Computed values

* ZrAgSn (#189), using the ZrAgAl cell parameters: DFT (PBEsol) bulk modulus B0 188 GPa
* Zr3Te (I-4): DFT (r2SCAN) calculated band gap 0.00 eV
* NiAs-type magnesium telluride (#194), under uniaxial strain of +1% in the [1-100] direction, other dimensions fixed: DFT (LDA) orientationally averaged effective hole mass (harmonic average) 0.272 m₀, E(ε) − E(0) 0.662 meV atom⁻¹, uniaxial stress (tension positive) 0.825 GPa
* Ga3NBi2 (P4/mmm): hybrid DFT (HSE06) electronic density of states near the Fermi level (within about 0.2 eV) 0.389 states/eV per atom